Calculated properties

Cd3Mg3Se5Te [P3m1, no. 156] | DFT (r2SCAN) | cell length a 4.330 Å | unit-cell edge length c 21.09 Å | mass per unit volume 4.521 g/cm3 | average distance from each atom to its closest neighbor 2.617 Å
MgCdB4 (magnesium cadmium boride) [Pmmm, no. 47] | DFT (r2SCAN) | cell length a 3.114 Å | lattice parameter b 3.695 Å | unit-cell edge length c 5.386 Å | mass per unit volume 4.821 g/cm3 | average distance from each atom to its closest neighbor 2.046 Å
La4Y3AlO12 (lanthanum yttrium aluminum oxide) [P-1, no. 2] | DFT (r2SCAN) | cell length a 5.734 Å | lattice parameter b 5.927 Å | unit-cell edge length c 8.388 Å | mass per unit volume 6.067 g/cm3 | average distance from each atom to its closest neighbor 2.157 Å | shortest bond length from Al to its first coordination sphere 1.957 Å
NiLaGeN [P4/nmm, no. 129] | DFT (r2SCAN) | cell length a 3.849 Å | unit-cell edge length c 8.645 Å | mass per unit volume 7.371 g/cm3 | average distance from each atom to its closest neighbor 2.150 Å
InGaBi2 intermetallic [I-42d, no. 122], +1.2% equibiaxial strain in (001) | DFT (r2SCAN) | cell length a 6.643 Å | unit-cell edge length c 12.88 Å | mass per unit volume 7.040 g/cm3 | average distance from each atom to its closest neighbor 2.808 Å | shortest bond length from Ga to its first coordination sphere 2.767 Å | largest Ga–ligand distance in the first coordination shell 2.767 Å
Al3BP4 [R3m, no. 160] | DFT (r2SCAN) | cell length a 3.714 Å | unit-cell edge length c 36.86 Å | mass per unit volume 2.440 g/cm3 | average distance from each atom to its closest neighbor 2.219 Å
LaPtAlGe (lanthanum platinum aluminum germanide) [Cmcm, no. 63], ε_[010] = +2%, uniaxial | DFT (r2SCAN) | cell length a 4.339 Å | lattice parameter b 18.34 Å | unit-cell edge length c 4.251 Å | mass per unit volume 8.514 g/cm3 | average distance from each atom to its closest neighbor 2.690 Å | shortest bond length from Ge to its first coordination sphere 2.493 Å
GeSi3C3 [R3m, no. 160] | DFT (r2SCAN) | cell length a 3.024 Å | unit-cell edge length c 64.89 Å | mass per unit volume 3.739 g/cm3 | average distance from each atom to its closest neighbor 1.922 Å | shortest bond length from Ge to its first coordination sphere 1.916 Å | largest Ge–ligand distance in the first coordination shell 3.024 Å
Ti7W6O30 (titanium tungsten oxide) [P3, no. 143] | DFT (r2SCAN) | cell length a 5.156 Å | unit-cell edge length c 23.00 Å | mass per unit volume 6.013 g/cm3 | average distance from each atom to its closest neighbor 1.852 Å
Zr2BN [Cmcm, no. 63] | DFT (r2SCAN) | cell length a 3.370 Å | lattice parameter b 19.08 Å | unit-cell edge length c 3.207 Å | mass per unit volume 6.679 g/cm3 | average distance from each atom to its closest neighbor 2.121 Å
Nb5WC3N3 [P3m1] | DFT (r2SCAN) | cell length a 2.979 Å | unit-cell edge length c 17.21 Å | mass per unit volume 9.118 g/cm3 | average distance from each atom to its closest neighbor 2.209 Å | shortest bond length from W to its first coordination sphere 2.172 Å | largest W–ligand distance in the first coordination shell 2.213 Å
WRu6Al5 intermetallic [Cmmm, no. 65] | DFT (r2SCAN) | cell length a 4.255 Å | lattice parameter b 12.72 Å | unit-cell edge length c 6.004 Å | mass per unit volume 9.457 g/cm3 | average distance from each atom to its closest neighbor 2.588 Å